DFT results

HSE06 hybrid DFT gives monoclinic PdO₂H₂ (space group C2, monoclinic) a calculated band gap of 3.41 eV.
HSE06 with spin-orbit coupling gives monoclinic SnCs₂S₃ (space group C2/m, monoclinic) a calculated band gap of 3.52 eV.